{"compound": "TaAsF", "space_group": "P3m1", "system": "on the lattice of TaPF", "method": "r²SCAN+rVV10", "density of states within about 0.2 eV of the Fermi level [states/eV per atom]": 0.683, "mean Fermi velocity [10⁵ m/s]": 3.583}
{"compound": "Mg1 S2 Sn1", "space_group": "P4/mmm, no. 123", "system": "using the MgSnSe₂ cell parameters", "method": "DFT-LDA", "density of states within about 0.2 eV of the Fermi level [states/eV per atom]": 0.050}
{"compound": "Co1 Fe1 Ni4 Pt2", "space_group": "Pmmm, no. 47", "system": "(001) biaxial strain, ε = +1.6%", "method": "SCAN", "density of states within about 0.2 eV of the Fermi level [states/eV per atom]": 0.639, "spin polarisation near the Fermi level [%]": -52.83, "largest spin moment on one atom [μB]": 3.256}
{"compound": "InBBi2", "space_group": "R3m", "system": "on the lattice of InBSb2", "method": "DFT-LDA", "density of states within about 0.2 eV of the Fermi level [states/eV per atom]": 0.238, "mean Fermi velocity [10⁵ m/s]": 5.196}
{"compound": "Bi1 Ge1 Sb1 Se4", "space_group": "R3m, no. 160", "method": "DFT-LDA", "density of states within about 0.2 eV of the Fermi level [states/eV per atom]": 0.370}
{"compound": "Ge1 Si5 W3", "space_group": "Cm, no. 8", "system": "uniaxially strained by +3% along [010]", "method": "revTPSS", "remark": "doubtful", "density of states within about 0.2 eV of the Fermi level [states/eV per atom]": 0.097}
{"compound": "Hf1 Si6 V2", "space_group": "C222, no. 21", "method": "r2SCAN meta-GGA", "density of states within about 0.2 eV of the Fermi level [states/eV per atom]": 0.283}
{"compound": "In4 N1 P2 Sb1", "space_group": "R3m, no. 160", "system": "(0001) biaxial strain, ε = -0.5%", "method": "r2SCAN meta-GGA", "density of states within about 0.2 eV of the Fermi level [states/eV per atom]": 0.110, "energy relative to the unstrained cell [meV/atom]": 0.600, "mean in-plane stress, positive in tension [GPa]": -0.625}
{"compound": "B2 NbRu", "space_group": "Pm-3m, no. 221", "method": "PBE+rVV10L", "density of states within about 0.2 eV of the Fermi level [states/eV per atom]": 1.629, "mean Fermi velocity [10⁵ m/s]": 3.258}
{"compound": "Ta6GaPb", "space_group": "Pm-3", "method": "DFT (PBE)", "density of states within about 0.2 eV of the Fermi level [states/eV per atom]": 1.352}
{"compound": "MnP-type NiSi", "space_group": "Pnma", "system": "+0.5% uniaxial strain along [010]", "method": "DFT (PBE)", "density of states within about 0.2 eV of the Fermi level [states/eV per atom]": 0.254, "energy relative to the unstrained cell [meV/atom]": 0.086, "uniaxial stress, positive in tension [GPa]": 0.508}
{"compound": "C1 N3 Ti4", "space_group": "Pm-3m, no. 221", "system": "pressure: 2.5 GPa", "method": "DFT (PBE)", "density of states within about 0.2 eV of the Fermi level [states/eV per atom]": 0.363}
{"compound": "WOs2Al", "space_group": "Fm-3m", "method": "WC", "density of states within about 0.2 eV of the Fermi level [states/eV per atom]": 0.704, "mean Fermi velocity [10⁵ m/s]": 3.346}
{"compound": "Co3 Sn2", "space_group": "R-3m, no. 166", "system": "(0001) biaxial strain, ε = +1.5%", "method": "DFT (PBE)", "density of states within about 0.2 eV of the Fermi level [states/eV per atom]": 1.100, "spin polarisation near the Fermi level [%]": -44.39, "largest spin moment on one atom [μB]": 0.485}
{"compound": "Mo1 S3 Se1 Ti1", "space_group": "P3m1, no. 156", "system": "-1.5% axial strain along [11-20] at fixed cross-section", "method": "DFT-LDA", "density of states within about 0.2 eV of the Fermi level [states/eV per atom]": 0.238, "energy relative to the unstrained cell [meV/atom]": 2.135, "uniaxial stress, positive in tension [GPa]": -2.384}
{"compound": "Mo1 Re1 S2 Se2", "space_group": "P-6m2, no. 187", "method": "optB86b-vdW", "density of states within about 0.2 eV of the Fermi level [states/eV per atom]": 0.396}